CH₂CCHC(CH₂)OH on a NiSi(010) surface terminated by both Ni and Si atoms (indexed with b < a < c) by rev-vdW-DF2 => shortest adsorbate-to-substrate C–Si bond distance 1.93 Å, maximum C–C bond distance in the adsorbate 1.47 Å, r(C–O) within the adsorbate 1.35 Å